First-principles data

Calculations on the (11-20) surface of CoAl2 (P-3m1) (4.1 Å film) with CHGNet 0.3.0 (machine-learned potential) yield a surface energy γ of 1.36 J/m^2.
With TPSS, we obtain for MgO$_{4}$Ti$_{2}$ (Cmcm, no. 63) (remark: doubtful: it includes the strain energy of another functional's geometry) a ΔH$_{f}$ of -2.88 eV/atom.
Calculations on a (11$\bar{2}$0)-oriented wurtzite magnesium selenide surface (P6$_{3}$mc, no. 186) (6.3 Å thick film) with PBEsol yield a surface energy γ of 0.50 J/m^2.
Calculations on a two-dimensional (2D) nanosheet of iron oxychloride (FeOCl) (Pmmn, no. 59) (3-layer-thick film) with optB88-vdW (remark: not the ground state) yield an average DOS within approximately ±0.2 eV of the Fermi level of 0.854 states/eV per atom, a spin polarisation in the vicinity of the Fermi level of -47.06 % and a maximum local spin moment of 3.829 μB.
With r2SCAN, we obtain for a two-dimensional (2D) nanosheet of molybdenum ditelluride (MoTe$_{2}$) (P2$_{1}$/m, no. 11) (3-layer-thick film) an average DOS within approximately ±0.2 eV of the Fermi level of 0.261 states/eV per atom.
With MS2, we obtain for GeO$_{8}$SiSn$_{2}$ (Imm2, no. 44) (remark: doubtful: it includes the strain energy of another functional's geometry) a ΔH$_{f}$ of -1.89 eV/atom.
Calculations on a (100)-oriented O$_{4}$TiV surface (P$\bar{4}$2$_{1}$m, no. 113) (9.1 Å thick film) with PBEsol (remark: doubtful) yield an average DOS within approximately ±0.2 eV of the Fermi level of 0.228 states/eV per atom and a spin polarisation in the vicinity of the Fermi level of 97.36 %.
With PBEsol, we obtain for the (11-20) surface of TiW3Al2C2 (P3m1) (6.0 Å film) an average DOS within approximately ±0.2 eV of the Fermi level of 0.665 states/eV per atom.